Y2Ru2Sn in Immm
functional: DFT-r2SCAN
formation energy per atom: -0.50 eV/atom

Cs3TiBr7 in P4/mbm
functional: r²SCAN+rVV10
formation energy per atom: -1.77 eV/atom